[r2SCAN with semicore states] indium zinc oxide (amorphous, 1 In per 3 Zn), O atom (bonded to 1 In and 4 Zn at 2.00 to 2.22 Å), pristine structure from quench run 2 (remark: such values missed their lab check; a learned potential made the glass): ¹⁷O quadrupolar coupling constant C_Q = 0.67 MHz
[HSE06 on r2SCAN geometries] amorphous indium gallium zinc oxide with an atomic ratio of In:Ga:Zn = 1:3:2, O atom (of a hydroxyl; neighbours Ga at 1.86 Å (which has 4 O), Ga at 1.87 Å (4 O); H at 1.046 Å; 1.05 Å from the defect) at interstitial H (charge -1; as a hydroxyl; nearest metals Ga at 2.4 Å, Ga at 2.4 Å, In at 2.6 Å, In at 2.6 Å and Ga at 3.0 Å) (remark: such values missed their lab check; a learned potential made the glass; it may ionize in a larger cell; metals trap two of the electrons, and in HSE06 such forms are almost never as stable as charge +1): ¹⁷O quadrupolar coupling constant C_Q = 5.64 MHz, electric field gradient asymmetry parameter = 0.05
[LAK on r2SCAN geometries] amorphous-phase InGaZnO4, O atom (bonded to 2 In and 2 Zn; 3.25 Å from the defect) at interstitial H (charge -1; as H on metal; nearest metals Ga at 1.6 Å, Zn at 1.7 Å, In at 2.9 Å, Zn at 3.0 Å and Zn at 3.5 Å) (remark: such values missed their lab check; a learned potential made the glass; usually not the lowest form at this charge; includes a lasting rearrangement of the glass; the sign means little, as η is near 1): ¹⁷O quadrupolar coupling constant C_Q = 1.53 MHz
[LAK on r2SCAN geometries] amorphous indium gallium zinc oxide with an atomic ratio of In:Ga:Zn = 5:1:6, O atom (bonded to 1 In and 3 Zn; 3.09 Å from the defect) at an O vacancy holding one H (charge -1; as H on metal; the missing O was bonded to 1 In, 1 Ga and 2 Zn; nearest metals Zn at 2.0 Å, In at 2.1 Å, Zn at 2.3 Å, Ga at 2.4 Å and Zn at 2.9 Å) (remark: such values missed their lab check; a learned potential made the glass; it may ionize in a larger cell; metals trap two of the electrons, and in HSE06 such forms are almost never as stable as charge +1): ¹⁷O quadrupolar coupling constant C_Q = 2.90 MHz
[LAK on r2SCAN geometries] amorphous indium gallium zinc oxide with an atomic ratio of In:Ga:Zn = 2:2:1, O atom (bonded to 1 In, 2 Ga and 1 Zn; 3.75 Å from the defect) at interstitial H (charge +1; as a hydroxyl; nearest metals Zn at 2.4 Å, Zn at 2.4 Å, In at 2.7 Å, In at 3.4 Å and Ga at 3.5 Å) (remark: such values missed their lab check; a learned potential made the glass): ¹⁷O quadrupolar coupling constant C_Q = 2.65 MHz
[LAK on r2SCAN geometries] indium zinc oxide (amorphous, 1 In per 2 Zn), O atom (bonded to 2 In and 2 Zn; to 2 In and 1 Zn without the defect; 2.53 Å from the defect) at interstitial H (charge -1; as a hydroxyl; nearest metals Zn at 2.5 Å, Zn at 2.5 Å, Zn at 2.6 Å, Zn at 2.6 Å and In at 2.7 Å) (remark: such values missed their lab check; a learned potential made the glass; it may ionize in a larger cell; metals trap two of the electrons, and in HSE06 such forms are almost never as stable as charge +1): ¹⁷O quadrupolar coupling constant C_Q = 2.68 MHz
[HSE06 on r2SCAN geometries] indium gallium oxide (amorphous, 1 In per 1 Ga), O atom (bonded to 3 In and 1 Ga; 3.84 Å from the defect) at interstitial H (charge -1; as a hydroxyl; nearest metals Ga at 2.4 Å, Ga at 2.5 Å, In at 2.7 Å, In at 2.7 Å and Ga at 2.7 Å) (remark: such values missed their lab check; a learned potential made the glass; metals trap two of the electrons, and in HSE06 such forms are almost never as stable as charge +1; includes a lasting rearrangement of the glass): ¹⁷O quadrupolar coupling constant C_Q = -2.48 MHz
[r2SCAN with semicore states] amorphous In-Ga-Zn oxide (In:Ga:Zn = 10:1:1), O atom (bonded to 3 In at 2.09 to 2.18 Å), defect-free, quenched sample 1 (remark: such values missed their lab check; a learned potential made the glass): ¹⁷O quadrupolar coupling constant C_Q = 4.61 MHz
[DFT (r2SCAN)] amorphous In-Ga-Zn oxide (In:Ga:Zn = 3:1:1), O atom (bonded to 2 In and 2 Zn; 2.50 Å from the defect) at interstitial H (charge -1; as H on metal; nearest metals Zn at 1.6 Å, Zn at 1.7 Å, In at 2.6 Å, In at 2.7 Å and In at 3.5 Å) (remark: such values missed their lab check; a learned potential made the glass; usually not the lowest form at this charge; includes a lasting rearrangement of the glass): ¹⁷O quadrupolar coupling constant C_Q = 2.43 MHz, electric field gradient asymmetry parameter = 0.80
[LAK on r2SCAN geometries] amorphous In-Ga oxide (In:Ga = 1:5), O atom (bonded to 3 Ga at 1.82 to 2.32 Å), defect-free, quenched sample 2 (remark: such values missed their lab check; a learned potential made the glass): ¹⁷O quadrupolar coupling constant C_Q = 4.71 MHz
[DFT (r2SCAN)] amorphous indium gallium zinc oxide with an atomic ratio of In:Ga:Zn = 4:2:3, O atom (bonded to 1 In and 3 Zn; 3.74 Å from the defect) at interstitial H (charge -1; as H on metal; nearest metals In at 1.8 Å, Ga at 2.3 Å, Ga at 2.7 Å, Zn at 2.8 Å and Zn at 3.0 Å) (remark: such values missed their lab check; a learned potential made the glass; usually not the lowest form at this charge): ¹⁷O quadrupolar coupling constant C_Q = 1.97 MHz, electric field gradient asymmetry parameter = 0.78
[HSE06 on r2SCAN geometries] amorphous indium gallium zinc oxide with an atomic ratio of In:Ga:Zn = 2:1:1, O atom (bonded to 3 In and 1 Zn at 2.01 to 2.21 Å), pristine structure from quench run 3 (remark: such values missed their lab check; a learned potential made the glass): ¹⁷O quadrupolar coupling constant C_Q = 4.49 MHz